Relaxed structures from a DFT study of an O vacancy near the interface of amorphous SiO2 on β-Ga2O3(-201)

They can include metastable forms and reference structures, such as a clean host or a free molecule. Learned potentials proposed many of the starting structures, and made any amorphous part.

A reaction's end (Ga60H2O155Si33), relaxed in HSE06:
250
Lattice="10.5862 0 0 0.3246 10.5813 0 0 0 27.0751" pbc="T T T"
Ga 4.097 6.827 0.303
Ga 7.984 0.591 0.375
Ga 10.246 2.896 0.674
Ga 1.745 4.762 0.707
O 3.497 5.164 0.842
O 9.763 1.117 0.852
O 5.81 7.174 0.921
O 8.034 9.397 0.905
O 1.412 3.025 1.123
O 8.968 6.548 1.066
O 2.065 0.323 1.212
Ga 6.366 8.837 1.339
O 10.762 8.888 1.274
O 6.923 1.637 1.409
O 3.027 7.992 1.386
O 4.1 2.378 1.493
O 6.275 4.474 1.48
O 5.122 10.106 1.536
O 9.048 3.868 1.591
O 0.819 5.976 1.706
Ga 4.54 4.084 2.228
Ga 0.132 0.073 2.285
Ga 5.302 1.21 2.344
Ga 7.42 3.228 2.309
Ga 6.559 6.102 2.348
Ga 9.022 8.452 2.277
Ga 2.458 2.09 2.413
Ga 1.479 7.54 2.437
Ga 3.509 9.605 2.422
Ga 9.672 5.464 2.556
O 7.184 8.001 2.983
O 0.766 1.52 3.308
O 1.691 9.303 3.335
O 9.507 10.047 3.263
O 2.951 3.682 3.399
O 5.054 5.677 3.396
O 10.016 7.281 3.43
O 3.456 0.737 3.465
O 5.762 2.867 3.465
O 7.933 5.324 3.464
O 6.35 0.092 3.638
O 8.515 2.263 3.653
O 10.697 4.369 3.745
O 4.521 8.529 3.68
O 2.303 6.528 3.805
Ga 8.016 0.594 4.175
Ga 10.207 2.67 4.208
Ga 1.819 4.813 4.247
Ga 4.027 6.868 4.279
Ga 6.173 9.043 4.264
Ga 1.521 9.398 5.233
Ga 3.38 0.917 5.313
Ga 5.567 3.061 5.277
Ga 7.752 5.199 5.303
Ga 9.911 7.303 5.296
O 3.195 9.814 5.842
O 5.067 1.383 5.859
O 7.261 3.526 5.859
O 9.438 5.634 5.9
O 1.002 7.75 5.864
O 0.032 0.003 6.03
O 8.71 8.483 6.021
O 7.872 0.684 6.051
O 2.226 2.125 6.088
O 10.067 2.773 6.075
O 4.406 4.239 6.088
O 1.641 4.906 6.112
O 6.569 6.383 6.053
O 3.839 7.012 6.12
O 6.004 9.136 6.085
Ga 6.065 0.34 7.119
Ga 0.661 1.541 7.089
Ga 8.274 2.423 7.079
Ga 2.859 3.656 7.121
Ga 10.478 4.534 7.116
Ga 5.022 5.77 7.113
Ga 2.042 6.65 7.099
Ga 7.18 7.898 7.11
Ga 4.212 8.774 7.123
Ga 9.366 10.02 7.05
O 9.457 1.172 8.118
O 6.723 1.869 8.123
O 8.925 3.931 8.125
O 3.22 5.407 8.126
O 5.442 7.531 8.118
O 2.65 8.182 8.095
O 7.589 9.648 8.091
O 4.813 10.342 8.076
O 1.059 3.3 8.16
O 0.481 6.084 8.162
O 1.674 0.473 8.312
O 6.06 4.693 8.321
O 10.369 8.94 8.292
O 3.885 2.603 8.363
O 8.207 6.807 8.352
Ga 1.492 9.378 8.834
Ga 3.352 0.935 8.938
Ga 7.749 5.1 8.868
Ga 9.891 7.281 8.89
Ga 5.561 3.037 8.965
Ga 7.388 9.784 9.945
Ga 9.299 1.298 9.98
Ga 0.904 3.401 10.036
Ga 3.034 5.532 9.982
Ga 5.27 7.61 9.983
O 4.745 5.926 10.456
O 6.975 8.092 10.531
O 9.087 10.191 10.515
O 5.886 0.383 10.628
O 0.385 1.736 10.582
O 2.574 3.871 10.605
O 4.136 8.881 10.585
O 7.643 5.125 10.733
O 1.307 9.395 10.663
O 3.131 1.138 10.752
O 5.5 3.202 10.826
O 1.92 6.762 10.803
O 9.687 7.4 10.787
O 8.166 2.396 10.943
O 10.317 4.562 10.939
Ga 7.866 6.817 11.562
Ga 10.283 9.184 11.587
Ga 2.714 8.342 11.726
Ga 6.482 1.759 11.816
Ga 5.654 4.859 11.817
Ga 0.385 6.166 11.77
Ga 4.626 10.393 11.785
Ga 1.444 0.72 11.91
Ga 8.726 3.942 11.902
Ga 3.541 2.772 11.959
O 6.285 6.437 12.53
H 8.479 9.308 12.568
O 2.886 10.002 12.619
O 10.339 0.134 12.669
O 4.773 1.531 12.719
O 4.142 4.375 12.848
O 1.93 2.299 12.911
O 9.004 5.98 12.902
O 0.518 7.901 12.871
O 1.408 5.178 13.024
O 3.688 7.31 12.972
O 6.999 3.779 13.133
H 8.328 8.812 13.142
O 5.603 9.5 13.108
O 7.382 0.921 13.209
O 9.693 2.984 13.29
Ga 9.102 1.22 13.426
Ga 3.115 5.729 13.552
Ga 0.829 3.539 13.691
Ga 5.587 7.777 13.685
O 7.456 7.752 14.282
Si 8.448 6.53 14.41
Ga 5.375 0.414 14.458
Si 0.514 7.899 14.508
Si 7.004 3.895 14.783
O 1.66 6.888 15.031
O 0.843 9.396 14.986
O 9.776 7.191 15.106
O 7.896 5.199 15.17
O 4.903 7.32 15.338
O 0.771 4.188 15.409
O 9.329 0.589 15.483
O 7.631 2.565 15.505
O 5.52 4.041 15.453
O 3.163 5.209 15.627
Si 1.518 5.505 15.904
Si 0.523 10.523 16.079
O 1.22 1.183 16.263
Si 8.131 1.333 16.401
O 3.269 2.853 16.399
Si 4.212 4.157 16.373
Si 4.904 8.066 16.72
O 3.919 9.38 16.829
O 7.018 0.361 17.024
O 6.426 8.517 17.126
Si 2.184 2.048 17.276
O 0.959 5.929 17.331
O 0.419 9.711 17.451
O 9.013 1.816 17.651
O 4.533 4.613 17.9
O 4.304 7.168 17.956
Si 6.792 9.783 18.042
O 3.102 1.095 18.169
O 8.079 4.151 18.202
O 1.35 2.967 18.321
Si 3.836 10.136 18.263
Si 0.206 6.29 18.714
O 9.172 6.417 18.698
Si 4.902 5.94 18.794
O 6.502 6.157 18.839
O 5.38 10.127 18.823
Si 8.503 2.745 18.857
Si 0.974 9.272 18.914
Si 7.922 5.479 19.113
O 2.56 9.525 19.092
O 7.983 9.465 19.099
O 0.764 7.706 19.192
O 7.166 2.138 19.546
Si 0.677 3.487 19.71
O 0.61 5.1 19.714
O 9.768 2.877 19.841
O 10.542 10.097 19.876
O 4.315 5.913 20.307
Si 9.005 9.766 20.321
O 7.941 4.992 20.654
O 1.446 3.087 21.046
Si 6.976 1.545 21.052
O 8.105 0.416 21.172
O 5.507 0.906 21.265
O 9.133 8.52 21.344
O 3.344 10.281 21.722
Si 4.415 5.602 21.915
Si 7.323 4.361 22.015
O 7.347 2.744 22.061
O 5.76 4.736 22.132
Si 4.163 0.818 22.161
O 3.559 2.293 22.187
Si 2.365 3.345 22.341
O 3.065 4.8 22.335
O 0.916 8.781 22.55
Si 9.861 8.632 22.792
Si 2.188 9.783 22.813
O 4.539 6.879 22.908
O 8.275 4.912 23.185
O 1.209 0.593 23.272
O 9.312 9.978 23.52
O 9.358 7.321 23.597
O 4.589 0.501 23.686
O 1.485 3.097 23.706
O 3.082 9.2 24.018
Si 8.283 6.215 24.142
O 6.751 6.652 24.24
Si 0.941 1.718 24.375
Si 5.236 7.177 24.377
Si 4.421 9.894 24.643
O 9.95 1.593 24.725
O 5.535 8.756 24.658
Si 9.018 0.242 24.896
O 8.71 5.798 25.625
O 4.303 6.664 25.575
O 7.698 0.732 25.651
O 1.686 1.41 25.793
O 9.933 9.71 25.936
O 4.087 10.467 26.119
O 0.226 7.228 26.319
O 1.806 9.362 26.326
Si 2.262 0.157 26.661
O 10.697 4.634 26.729
Si 0.375 8.777 26.704
Si 9.783 6.041 26.784

A reaction's end (Ga60H2O155Si33), relaxed in HSE06:
250
Lattice="10.5862 0 0 0.3246 10.5813 0 0 0 27.0751" pbc="T T T"
Ga 4.096 6.831 0.291
Ga 7.985 0.594 0.365
Ga 10.245 2.9 0.654
Ga 1.745 4.764 0.691
O 9.763 1.12 0.842
O 3.496 5.167 0.831
O 5.809 7.176 0.911
O 8.034 9.399 0.893
O 1.409 3.03 1.112
O 8.969 6.556 1.057
O 2.062 0.324 1.211
Ga 6.367 8.839 1.327
O 10.76 8.89 1.263
O 6.923 1.638 1.399
O 3.028 7.995 1.376
O 4.098 2.378 1.48
O 6.272 4.477 1.467
O 5.124 10.106 1.53
O 9.048 3.872 1.575
O 0.82 5.98 1.69
Ga 4.537 4.086 2.212
Ga 0.135 0.075 2.27
Ga 5.301 1.212 2.331
Ga 7.42 3.231 2.292
Ga 6.556 6.105 2.336
Ga 9.023 8.452 2.263
Ga 2.458 2.092 2.401
Ga 1.48 7.543 2.422
Ga 3.511 9.605 2.413
Ga 9.673 5.468 2.541
O 7.185 8.004 2.973
O 9.509 10.049 3.247
O 0.769 1.521 3.295
O 1.696 9.302 3.325
O 5.76 2.868 3.45
O 2.952 3.683 3.386
O 7.933 5.328 3.447
O 5.056 5.678 3.39
O 10.018 7.283 3.419
O 3.462 0.738 3.456
O 6.349 0.096 3.629
O 8.514 2.268 3.638
O 10.699 4.374 3.727
O 4.522 8.531 3.673
O 2.306 6.53 3.79
Ga 8.018 0.596 4.152
Ga 10.209 2.675 4.183
Ga 1.822 4.816 4.232
Ga 4.027 6.871 4.27
Ga 6.176 9.045 4.253
Ga 1.531 9.393 5.219
Ga 3.395 0.911 5.301
Ga 5.566 3.065 5.258
Ga 7.748 5.211 5.284
Ga 9.915 7.301 5.284
O 7.26 3.535 5.839
O 3.202 9.813 5.838
O 5.077 1.388 5.858
O 9.435 5.633 5.886
O 1.006 7.749 5.852
O 0.041 0.001 6.003
O 7.881 0.685 6.028
O 10.079 2.776 6.05
O 6.564 6.394 6.036
O 8.711 8.485 6.004
O 2.24 2.117 6.072
O 4.407 4.237 6.074
O 1.646 4.903 6.095
O 3.833 7.018 6.114
O 6.005 9.145 6.076
Ga 8.286 2.424 7.029
Ga 9.377 10.013 7.022
Ga 6.072 0.337 7.109
Ga 0.683 1.528 7.06
Ga 2.864 3.648 7.107
Ga 10.489 4.529 7.092
Ga 5.018 5.777 7.094
Ga 2.042 6.655 7.094
Ga 7.176 7.911 7.099
Ga 4.204 8.782 7.129
O 9.479 1.178 8.057
O 6.755 1.862 8.119
O 1.076 3.294 8.134
O 8.932 3.918 8.107
O 3.225 5.399 8.108
O 0.483 6.082 8.133
O 5.436 7.54 8.109
O 2.646 8.187 8.109
O 7.59 9.66 8.082
O 4.821 10.344 8.085
O 1.675 0.462 8.316
O 6.065 4.694 8.282
O 8.212 6.816 8.318
O 10.379 8.942 8.273
O 3.888 2.588 8.361
Ga 7.754 5.11 8.814
Ga 5.573 3.033 8.919
Ga 9.898 7.281 8.867
Ga 1.483 9.376 8.879
Ga 3.354 0.922 8.965
Ga 9.349 1.291 9.887
Ga 7.382 9.83 9.942
Ga 0.938 3.396 10.008
Ga 3.062 5.518 9.961
Ga 5.262 7.635 9.974
O 4.766 5.929 10.424
O 6.979 8.114 10.498
O 9.1 10.226 10.454
O 0.399 1.745 10.558
O 2.603 3.859 10.597
O 5.877 0.395 10.682
O 7.671 5.136 10.679
O 9.707 7.358 10.748
O 4.157 8.888 10.651
O 1.262 9.396 10.715
O 3.093 1.117 10.771
O 5.597 3.213 10.769
O 1.965 6.763 10.767
O 10.364 4.596 10.86
O 8.341 2.325 11.117
Ga 7.879 6.853 11.513
Ga 0.439 6.179 11.713
Ga 2.687 8.346 11.727
Ga 10.157 9.179 11.686
Ga 8.784 4.079 11.848
Ga 5.632 4.831 11.774
Ga 1.472 0.658 11.887
Ga 6.371 1.822 11.891
Ga 4.662 10.413 11.931
Ga 3.473 2.749 12.007
O 6.295 6.377 12.49
H 8.737 8.929 12.648
O 10.374 0.18 12.653
O 4.72 1.557 12.735
O 2.936 9.969 12.671
Ga 9.108 1.435 12.815
O 4.126 4.367 12.824
O 8.976 5.934 12.845
O 1.878 2.276 12.921
O 0.61 7.854 12.854
O 7.459 0.794 13.046
O 1.388 5.15 13.006
O 3.66 7.252 12.973
O 6.93 3.646 13.103
O 5.775 9.324 13.054
O 9.666 3.121 13.269
Ga 3.069 5.674 13.577
Ga 5.443 7.606 13.644
Ga 0.814 3.528 13.723
Ga 7.425 9.662 13.814
O 7.386 7.642 14.258
Si 8.434 6.447 14.362
Si 0.522 7.858 14.492
Si 6.975 3.779 14.756
O 1.65 6.837 15.046
O 9.751 7.145 15.029
O 0.833 9.348 14.979
O 7.869 5.111 15.091
H 7.643 9.946 15.277
O 7.597 2.441 15.442
O 0.762 4.168 15.437
O 4.866 7.326 15.357
O 5.506 3.971 15.457
O 3.159 5.158 15.636
O 9.337 0.462 15.685
Si 1.518 5.474 15.945
Si 0.525 10.441 16.13
O 1.247 1.092 16.332
Si 8.116 1.265 16.422
Si 4.213 4.109 16.395
O 3.268 2.81 16.46
Si 4.898 8.088 16.733
O 3.942 9.419 16.855
O 6.882 0.466 17.12
O 6.422 8.545 17.12
Si 2.18 1.989 17.331
O 0.965 5.922 17.366
O 0.527 9.543 17.461
O 8.941 1.843 17.677
O 4.553 4.619 17.899
O 4.3 7.176 17.958
Si 6.77 9.799 18.074
O 8.06 4.19 18.207
O 3.109 1.075 18.261
O 1.323 2.92 18.349
Si 3.843 10.113 18.326
O 9.187 6.429 18.731
Si 4.909 5.951 18.793
O 6.505 6.2 18.845
Si 0.218 6.265 18.764
Si 8.449 2.776 18.869
O 5.374 10.066 18.905
Si 1.017 9.202 18.957
Si 7.917 5.507 19.13
O 8.004 9.467 19.078
O 2.598 9.465 19.158
O 0.807 7.647 19.3
O 7.105 2.212 19.582
Si 0.643 3.443 19.732
O 0.603 5.056 19.74
O 9.72 2.878 19.859
O 10.566 10.075 19.858
O 4.321 5.909 20.303
Si 9.021 9.781 20.299
O 7.918 5.007 20.666
O 8.13 0.452 21.125
Si 6.977 1.565 21.068
O 1.412 3.043 21.07
O 5.526 0.897 21.305
O 9.123 8.546 21.34
O 3.346 10.291 21.735
Si 4.406 5.597 21.91
Si 7.315 4.364 22.028
O 7.355 2.748 22.096
O 5.747 4.729 22.148
Si 4.166 0.826 22.175
O 3.565 2.304 22.18
Si 2.358 3.341 22.337
O 3.047 4.8 22.313
O 0.909 8.795 22.55
Si 9.852 8.655 22.785
Si 2.185 9.791 22.816
O 4.526 6.877 22.902
O 8.275 4.927 23.187
O 1.205 0.601 23.279
O 9.308 10.007 23.508
O 9.345 7.348 23.596
O 4.568 0.523 23.709
O 1.497 3.104 23.718
O 3.073 9.203 24.024
Si 8.277 6.232 24.137
O 6.742 6.658 24.235
Si 0.947 1.727 24.381
Si 5.226 7.182 24.365
O 5.53 8.762 24.642
Si 4.413 9.896 24.647
O 9.956 1.606 24.739
Si 9.017 0.257 24.889
O 7.697 0.746 25.645
O 8.703 5.815 25.62
O 4.295 6.672 25.566
O 1.697 1.416 25.797
O 9.924 9.713 25.923
O 4.088 10.454 26.131
O 0.227 7.233 26.308
O 1.799 9.37 26.32
Si 2.262 0.158 26.66
O 10.695 4.639 26.715
Si 0.368 8.782 26.691
Si 9.782 6.048 26.773

A reaction's end (Ga60O155Si33), relaxed in HSE06:
248
Lattice="10.5862 0 0 0.3246 10.5813 0 0 0 27.0751" pbc="T T T"
Ga 4.094 6.849 0.309
Ga 7.986 0.612 0.378
Ga 10.25 2.913 0.672
Ga 1.746 4.781 0.706
O 3.497 5.184 0.847
O 9.768 1.133 0.851
O 5.809 7.194 0.924
O 8.036 9.417 0.907
O 1.416 3.044 1.123
O 8.966 6.559 1.062
O 2.066 0.337 1.221
Ga 6.368 8.856 1.339
O 10.755 8.905 1.275
O 6.929 1.657 1.416
O 3.028 8.013 1.393
O 4.104 2.397 1.499
O 6.277 4.495 1.485
O 5.126 10.126 1.544
O 9.054 3.883 1.595
O 0.822 5.997 1.704
Ga 4.541 4.106 2.232
Ga 0.138 0.092 2.286
Ga 5.306 1.23 2.349
Ga 7.425 3.249 2.313
Ga 9.024 8.475 2.282
Ga 2.462 2.111 2.418
Ga 6.561 6.123 2.351
Ga 1.48 7.559 2.441
Ga 3.513 9.624 2.428
Ga 9.678 5.484 2.553
O 7.187 8.023 2.985
O 0.771 1.542 3.309
O 1.695 9.322 3.341
O 9.512 10.07 3.264
O 2.957 3.7 3.405
O 5.058 5.699 3.404
O 10.021 7.301 3.43
O 3.463 0.757 3.473
O 5.768 2.888 3.47
O 7.938 5.345 3.464
O 6.355 0.116 3.645
O 8.521 2.288 3.661
O 10.705 4.393 3.745
O 4.524 8.55 3.687
O 2.309 6.547 3.806
Ga 8.023 0.617 4.174
Ga 10.215 2.695 4.208
Ga 1.827 4.833 4.255
Ga 4.029 6.89 4.288
Ga 6.177 9.065 4.266
Ga 1.535 9.415 5.24
Ga 3.398 0.935 5.318
Ga 5.578 3.086 5.28
Ga 7.76 5.226 5.303
Ga 9.924 7.319 5.298
O 5.082 1.408 5.873
O 7.27 3.554 5.867
O 9.447 5.652 5.903
O 1.015 7.768 5.866
O 3.207 9.836 5.855
O 0.049 0.029 6.025
O 8.721 8.506 6.015
O 7.889 0.711 6.05
O 2.248 2.136 6.103
O 10.089 2.801 6.077
O 4.418 4.256 6.098
O 1.661 4.921 6.118
O 6.571 6.408 6.051
O 3.835 7.037 6.131
O 6.009 9.164 6.087
Ga 9.388 10.035 7.041
Ga 6.08 0.362 7.118
Ga 0.69 1.549 7.096
Ga 8.294 2.448 7.066
Ga 2.878 3.669 7.135
Ga 10.499 4.548 7.115
Ga 5.028 5.793 7.116
Ga 2.054 6.678 7.115
Ga 7.184 7.927 7.104
Ga 4.207 8.805 7.146
O 9.489 1.211 8.094
O 6.76 1.881 8.15
O 8.941 3.943 8.144
O 3.246 5.424 8.137
O 0.499 6.098 8.148
O 5.437 7.559 8.114
O 2.649 8.215 8.131
O 7.599 9.681 8.077
O 4.838 10.364 8.108
O 1.091 3.318 8.165
O 1.684 0.478 8.348
O 6.071 4.714 8.323
O 8.222 6.831 8.325
O 10.392 8.96 8.283
O 3.905 2.609 8.39
Ga 7.76 5.135 8.854
Ga 9.91 7.298 8.87
Ga 1.484 9.395 8.929
Ga 3.364 0.941 8.984
Ga 5.586 3.051 8.973
Ga 9.363 1.322 9.938
Ga 7.401 9.853 9.922
Ga 0.962 3.422 10.039
Ga 3.1 5.543 9.991
Ga 5.263 7.675 9.975
O 9.117 10.247 10.438
O 4.8 5.973 10.473
O 6.989 8.126 10.462
O 0.418 1.774 10.585
O 2.631 3.887 10.622
O 4.162 8.932 10.649
O 7.679 5.16 10.73
O 9.735 7.343 10.745
O 5.95 0.417 10.751
O 3.13 1.141 10.794
O 5.617 3.235 10.826
O 1.995 6.788 10.785
O 1.249 9.419 10.764
O 10.378 4.601 10.914
O 8.342 2.313 11.226
Ga 7.93 6.905 11.522
Ga 0.469 6.202 11.725
Ga 2.695 8.389 11.736
Ga 5.686 4.885 11.81
Ga 10.074 9.196 11.77
Ga 1.488 0.679 11.909
Ga 8.798 4.103 11.915
Ga 4.694 10.446 11.95
Ga 6.424 1.833 11.987
Ga 3.524 2.784 12.024
O 6.368 6.428 12.58
O 10.389 0.215 12.685
O 2.971 10.001 12.695
O 4.752 1.581 12.776
Ga 9.12 1.451 12.944
O 1.917 2.307 12.931
O 4.17 4.413 12.851
O 8.987 5.972 12.896
O 0.606 7.859 12.876
O 1.429 5.183 13.025
O 3.69 7.31 12.986
O 5.878 9.348 13
Ga 7.76 9.394 13.114
O 6.962 3.671 13.15
O 7.487 0.749 13.251
O 9.693 3.148 13.332
Ga 3.11 5.726 13.592
Ga 0.856 3.558 13.733
Ga 5.472 7.688 13.664
O 7.493 7.836 14.343
Si 8.445 6.528 14.395
Si 0.547 7.858 14.51
Si 6.98 3.842 14.8
O 0.843 9.358 14.979
O 7.803 5.222 15.123
O 1.696 6.861 15.064
O 9.799 7.131 15.085
O 4.912 7.288 15.348
O 0.782 4.19 15.45
O 7.65 2.525 15.485
O 5.506 3.96 15.496
O 9.264 0.403 15.633
O 3.177 5.173 15.667
Si 1.539 5.494 15.958
Si 0.48 10.444 16.113
O 1.162 1.129 16.306
Si 8.094 1.264 16.387
O 3.236 2.803 16.438
Si 4.198 4.093 16.413
Si 4.908 8.044 16.73
O 3.947 9.373 16.824
O 6.853 0.372 16.921
O 6.428 8.485 17.137
Si 2.134 1.994 17.302
O 0.974 5.939 17.376
O 0.5 9.562 17.455
O 8.89 1.75 17.696
O 4.525 4.571 17.932
O 4.291 7.132 17.941
Si 6.77 9.794 18.008
O 3.055 1.046 18.2
O 8.072 4.154 18.189
O 1.307 2.923 18.344
Si 3.833 10.099 18.278
O 9.163 6.417 18.708
Si 4.892 5.916 18.799
O 6.489 6.147 18.841
Si 0.197 6.268 18.758
O 5.377 10.104 18.834
Si 8.432 2.738 18.863
Si 1.008 9.206 18.945
O 8.012 9.537 19.025
Si 7.912 5.473 19.114
O 2.599 9.438 19.122
O 0.769 7.656 19.298
O 7.072 2.201 19.57
Si 0.62 3.439 19.726
O 0.563 5.051 19.734
O 9.707 2.843 19.844
O 10.571 10.09 19.854
O 4.3 5.913 20.308
Si 9.018 9.804 20.274
O 7.924 4.977 20.652
O 8.124 0.465 21.112
Si 6.952 1.557 21.061
O 1.386 3.051 21.069
O 5.509 0.871 21.301
O 9.101 8.566 21.315
O 3.324 10.276 21.727
Si 4.393 5.595 21.914
Si 7.305 4.358 22.019
O 3.546 2.294 22.145
O 7.326 2.741 22.089
O 5.741 4.735 22.132
Si 4.141 0.814 22.164
Si 2.344 3.334 22.33
O 3.039 4.791 22.314
O 0.882 8.798 22.544
Si 9.822 8.664 22.769
Si 2.163 9.784 22.816
O 4.51 6.869 22.912
O 8.258 4.926 23.181
O 1.196 0.598 23.279
O 9.282 10.011 23.507
O 9.313 7.352 23.572
O 4.532 0.528 23.705
O 1.495 3.096 23.717
O 3.051 9.197 24.024
Si 8.263 6.231 24.133
O 6.726 6.65 24.249
Si 0.939 1.723 24.384
Si 5.214 7.184 24.372
O 5.518 8.768 24.622
Si 4.393 9.894 24.643
O 9.948 1.605 24.736
Si 9.006 0.259 24.892
O 8.71 5.819 25.611
O 4.285 6.691 25.581
O 7.692 0.752 25.656
O 1.69 1.416 25.8
O 9.92 9.716 25.921
O 4.08 10.449 26.131
O 10.807 7.242 26.317
O 1.793 9.376 26.335
Si 2.258 0.163 26.67
O 10.694 4.649 26.728
Si 0.36 8.791 26.703
Si 9.777 6.055 26.777
